Formula, Space group, Functional, Calculated energy band gap [eV]
monoclinic Y4N2S3, #12, an optimally tuned hybrid with spin-orbit coupling, 2.50